First-principles data

formula, case, theory, remark, ¹⁷O quadrupolar coupling constant C_Q [MHz]
amorphous InGaZnO4 cooled from the melt at 3 K/ps, "O atom (bonded to 1 In, 1 Ga and 1 Zn; 2.97 Å from the defect) at an O vacancy (charge +2; the missing O was bonded to 2 In, 1 Ga and 1 Zn; nearest metals In at 2.3 Å, Zn at 2.4 Å, In at 2.4 Å, Ga at 2.7 Å and Zn at 3.2 Å)", LAK on r2SCAN geometries, such values missed their lab check; a learned potential made the glass, 4.86